{"formula": "the gas-phase reaction SiH2(CO) → SiH2 + CO", "xc": "a collision-limit estimate on ωB97M(2)//PBE0-D3(BJ)", "remark": "not checked against measurements", "log10 of the upper-bound first-order rate constant (s⁻¹) in the high-pressure limit at 200 °C": 6.3, "log10 of the upper-bound first-order rate constant (s⁻¹) in the high-pressure limit at 300 °C": 8.1, "log10 of the upper-bound first-order rate constant (s⁻¹) in the high-pressure limit at 400 °C": 9.3}
{"formula": "gas-phase reaction VPhCl3 → VCl3 + Ph", "xc": "a collision-limit estimate on PBE0-D3(BJ)", "remark": "not checked against measurements", "log10 of the upper-bound first-order rate constant (s⁻¹) in the high-pressure limit at 200 °C": -4.2, "log10 of the upper-bound first-order rate constant (s⁻¹) in the high-pressure limit at 300 °C": -0.2, "log10 of the upper-bound first-order rate constant (s⁻¹) in the high-pressure limit at 400 °C": 2.6}
{"formula": "gas-phase reaction TaCl5(AsH3) → TaCl5 + AsH3", "xc": "a collision-limit estimate on PBE0-D3(BJ)", "remark": "not checked against measurements; at the collision or kT/h limit", "log10 of the upper-bound first-order rate constant (s⁻¹) in the high-pressure limit at 300 °C": 13.1}
{"formula": "gas-phase reaction WI → W + I", "xc": "a collision-limit estimate on PBE0-D3(BJ)", "remark": "not checked against measurements; a ground state's spin is unsure", "log10 of the upper-bound first-order rate constant (s⁻¹) in the high-pressure limit at 200 °C": -16.2, "log10 of the upper-bound first-order rate constant (s⁻¹) in the high-pressure limit at 300 °C": -11.0, "log10 of the upper-bound first-order rate constant (s⁻¹) in the high-pressure limit at 400 °C": -7.2}
{"formula": "gas-phase reaction Hf(NMe2)3(O2CH) → Hf(NMe2)3 + O2CH", "xc": "a collision-limit estimate on ωB97M(2)//PBE0-D3(BJ)", "remark": "not checked against measurements; the functionals disagree widely", "log10 of the upper-bound first-order rate constant (s⁻¹) in the high-pressure limit at 200 °C": -44.3, "log10 of the upper-bound first-order rate constant (s⁻¹) in the high-pressure limit at 300 °C": -33.2, "log10 of the upper-bound first-order rate constant (s⁻¹) in the high-pressure limit at 400 °C": -25.4}
{"formula": "gas-phase reaction TaHCl4 → TaCl4 + H", "xc": "a collision-limit estimate on ωB97M-V//PBE0-D3(BJ)", "remark": "not checked against measurements", "log10 of the upper-bound first-order rate constant (s⁻¹) in the high-pressure limit at 200 °C": -9.5, "log10 of the upper-bound first-order rate constant (s⁻¹) in the high-pressure limit at 300 °C": -5.0, "log10 of the upper-bound first-order rate constant (s⁻¹) in the high-pressure limit at 400 °C": -1.8}
{"formula": "gas-phase reaction [In(NEtMe)3]2 → 2 In(NEtMe)3", "xc": "a collision-limit estimate on r2SCAN-D4//PBE0-D3(BJ)", "remark": "not checked against measurements", "log10 of the upper-bound first-order rate constant (s⁻¹) in the high-pressure limit at 200 °C": 2.3, "log10 of the upper-bound first-order rate constant (s⁻¹) in the high-pressure limit at 300 °C": 5.7, "log10 of the upper-bound first-order rate constant (s⁻¹) in the high-pressure limit at 400 °C": 8.1}
{"formula": "gas-phase reaction CrO2(OtBu)2 → CrO2(OtBu) + OtBu", "xc": "a collision-limit estimate on r2SCAN-D4//PBE0-D3(BJ)", "remark": "not checked against measurements", "log10 of the upper-bound first-order rate constant (s⁻¹) in the high-pressure limit at 200 °C": -15.6, "log10 of the upper-bound first-order rate constant (s⁻¹) in the high-pressure limit at 300 °C": -9.2, "log10 of the upper-bound first-order rate constant (s⁻¹) in the high-pressure limit at 400 °C": -4.6}
{"formula": "gas-phase reaction SnMe3(iPr) → SnMe3 + iPr", "xc": "a collision-limit estimate on PBE0-D3(BJ)", "remark": "not checked against measurements", "log10 of the upper-bound first-order rate constant (s⁻¹) in the high-pressure limit at 200 °C": -7.5, "log10 of the upper-bound first-order rate constant (s⁻¹) in the high-pressure limit at 300 °C": -2.8, "log10 of the upper-bound first-order rate constant (s⁻¹) in the high-pressure limit at 400 °C": 0.5}
{"formula": "the gas-phase reaction GaHEt2 → GaHEt + Et", "xc": "a collision-limit estimate on ωB97M(2)//PBE0-D3(BJ)", "remark": "not checked against measurements", "log10 of the upper-bound first-order rate constant (s⁻¹) in the high-pressure limit at 200 °C": -13.2, "log10 of the upper-bound first-order rate constant (s⁻¹) in the high-pressure limit at 300 °C": -7.4, "log10 of the upper-bound first-order rate constant (s⁻¹) in the high-pressure limit at 400 °C": -3.3}
{"formula": "gas-phase reaction InMe3(NH3) → InMe3 + NH3", "xc": "a collision-limit estimate on ωB97M(2)//PBE0-D3(BJ)", "remark": "not checked against measurements", "log10 of the upper-bound first-order rate constant (s⁻¹) in the high-pressure limit at 200 °C": 10.0, "log10 of the upper-bound first-order rate constant (s⁻¹) in the high-pressure limit at 300 °C": 11.2, "log10 of the upper-bound first-order rate constant (s⁻¹) in the high-pressure limit at 400 °C": 12.0}
{"formula": "gas-phase reaction TaF4(NMe2) → TaF3(NMe2) + F", "xc": "a collision-limit estimate on CCSD(T)//PBE0-D3(BJ)", "remark": "not checked against measurements", "log10 of the upper-bound first-order rate constant (s⁻¹) in the high-pressure limit at 200 °C": -48.3, "log10 of the upper-bound first-order rate constant (s⁻¹) in the high-pressure limit at 300 °C": -36.8, "log10 of the upper-bound first-order rate constant (s⁻¹) in the high-pressure limit at 400 °C": -28.8}
{"formula": "gas-phase reaction YCl2(NH2) → YCl2 + NH2", "xc": "a collision-limit estimate on PBE0-D3(BJ)", "remark": "not checked against measurements", "log10 of the upper-bound first-order rate constant (s⁻¹) in the high-pressure limit at 200 °C": -27.5, "log10 of the upper-bound first-order rate constant (s⁻¹) in the high-pressure limit at 300 °C": -19.6, "log10 of the upper-bound first-order rate constant (s⁻¹) in the high-pressure limit at 400 °C": -14.0}
{"formula": "gas-phase reaction SiMe2(NMe2)2 → SiMe(NMe2)2 + Me", "xc": "a collision-limit estimate on ωB97M(2)//PBE0-D3(BJ)", "remark": "not checked against measurements", "log10 of the upper-bound first-order rate constant (s⁻¹) in the high-pressure limit at 200 °C": -24.0, "log10 of the upper-bound first-order rate constant (s⁻¹) in the high-pressure limit at 300 °C": -16.5, "log10 of the upper-bound first-order rate constant (s⁻¹) in the high-pressure limit at 400 °C": -11.2}
{"formula": "the gas-phase reaction VCl3(NEt2) → VCl3 + NEt2", "xc": "a collision-limit estimate on ωB97M(2)//PBE0-D3(BJ)", "remark": "not checked against measurements", "log10 of the upper-bound first-order rate constant (s⁻¹) in the high-pressure limit at 200 °C": -13.5, "log10 of the upper-bound first-order rate constant (s⁻¹) in the high-pressure limit at 300 °C": -7.8, "log10 of the upper-bound first-order rate constant (s⁻¹) in the high-pressure limit at 400 °C": -3.7}
{"formula": "the gas-phase reaction Ti(MeCp)(NEtMe)3 → Ti(MeCp)(NEtMe)2 + NEtMe", "xc": "a collision-limit estimate on PBE0-D3(BJ)", "remark": "not checked against measurements", "log10 of the upper-bound first-order rate constant (s⁻¹) in the high-pressure limit at 200 °C": -7.2, "log10 of the upper-bound first-order rate constant (s⁻¹) in the high-pressure limit at 300 °C": -2.2, "log10 of the upper-bound first-order rate constant (s⁻¹) in the high-pressure limit at 400 °C": 1.2}